Simulation summary

HSE06 predicts that the (0001) facet of Co2AuSn4 (R-3m) (9.0 Å film) (remark: doubtful: it includes the strain energy of another functional's geometry) has an E_surf of 1.02 J/m^2. PET-OMat-S (machine-learned potential) predicts that a neutral Ta-on-Te antisite (2-fold site) in TaTe5 (Cmcm) (36-atom cell, Ta-rich) (remark: doubtful: it includes the strain energy of another functional's geometry) has an E_form of 1.17 eV. N12 predicts that the (010) facet of PdAu4Al (Amm2) (4.0 Å film) has an E_vac − EF of 4.60 eV. PBEsol predicts that the (0001) facet of VPt3 (P6_3/mmc) (6.7 Å film) has a magnetic moment per atom of 0.01 Bohr magnetons per atom. r2SCAN gives ruthenium incorporated on the silicon sublattice in B20 NiSi (P2_13) (1 in 16) a substitutional energy of -1.32 eV. PBEsol gives the (110) facet of TaRu2Fe (Fm-3m) (4.3 Å film) a D(E) averaged from about 0.2 eV below to about 0.2 eV above EF of 1.056 states/eV per atom, a spin polarization P close to the Fermi level of 4.91 % and a largest on-site spin moment of 2.930 μB. optB88-vdW predicts that a sheet of Sn2PtS6 (C2/m) (2 layers) has an ionisation energy of 6.59 eV. PET-OMat-S (machine-learned potential) predicts that the (110) facet of MgAgCuIn (F-43m) (6.9 Å film) (remark: doubtful: the cells may differ in a second way, such as a distortion that only some of them made, so their differences needn't come from the stated change) has an E_surf of 0.69 J/m^2. HSE06 gives the (010) facet of Ca2MgPAs (Cmc2_1) (7.9 Å film) a calculated minimum vertical band gap of 1.652 eV. LC-ωPBE predicts that RbKPtTe2 (Imm2) has a calculated largest spacing between adjacent energy levels near the Fermi level of 6.100 eV and a calculated energy of the lowest unoccupied state relative to the highest occupied state of 6.100 eV. LDA predicts that the (11-20) facet of ZrNiSi (P6_3mc) (8.0 Å film) has a D(E) averaged from about 0.2 eV below to about 0.2 eV above EF of 0.604 states/eV per atom. r2SCAN+SOC predicts that SrCo3Ge2 (P6/mmm) has a D(E) averaged from about 0.4 eV below to about 0.4 eV above EF of 0.751 states/eV per atom. MACE-MPA-0 (machine-learned potential) predicts that the (100) surface of La2Ni2Au (Cmmm) (7.8 Å film) has an E_surf of 0.98 J/m^2. optB88-vdW gives ordered AlSb0.5P0.5 (P-4m2) a bulk modulus of 62 GPa. r2SCAN predicts that Ru5Ni3 (C2/m) has a D(E) averaged from about 0.4 eV below to about 0.4 eV above EF of 1.223 states/eV per atom. PBEsol gives the (11-20) facet of Au4In3Sb3 (P3m1) (4.6 Å film) an E_surf of 0.59 J/m^2. LDA gives the (11-20) facet of CdHgSSe (P3m1) (8.5 Å film) a conduction band minimum below the vacuum level of 4.43 eV. r2SCAN+rVV10 predicts that the (010) facet of Ti4Fe2As3 (Amm2) (22.1 Å film) (remark: doubtful: it includes the strain energy of another functional's geometry) has an E_surf of 1.97 J/m^2. PBEsol gives NbSn2 (Fddd) a formation energy per atom of -0.21 eV atom⁻¹. r2SCAN-L gives KMo3Te3 (P6_3/m) a calculated band gap of 0.00 eV. r2SCAN gives Co3GaAlIn2 (C2/m) a formation energy per atom of -0.02 eV atom⁻¹. r2SCAN gives Zn3Cd2S3Se2 (Immm) a mean Zn–neighbor distance (6 nearest neighbors) of 2.646 Å. PBE0 gives Mg6SiO8 (Fm-3m) a calculated largest spacing between adjacent energy levels near the Fermi level of 7.593 eV and a calculated energy of the lowest unoccupied state relative to the highest occupied state of 7.593 eV. LDA predicts that the (10-10) surface of SrAl (P63/mmc) (11.6 Å film) has a D(E) averaged from about 0.2 eV below to about 0.2 eV above EF of 0.941 states/eV per atom.